First-principles data

We ran DFT (PBEsol) on Nb₆As₅P in #5 (under biaxial strain of +2% in the (001) plane) and found that its strain energy per atom is 15.82 meV per atom and its mean in-plane stress (negative in compression) is 7.461 GPa.

We ran PET-OMAD-S+D3(BJ) (machine-learned potential) on AgBiO2 in Pmc21 (remark: doubtful: it relaxed to a cell whose proportions differ from the given one's by over 8%) and found that its volume per atom is 14.4 A^3/atom.

We ran DFT (PBEsol) on Be5Hf in P6/mmm and found that its ρ0 × λ (∥ c) is 20.67 10⁻¹⁶ Ω m².

We ran PBE+D3(BJ) on LuGa₃O₆ in #8 ((010) plane strained biaxially by +2.4%, remaining dimensions unchanged) and found that its calculated bandgap is 1.82 eV.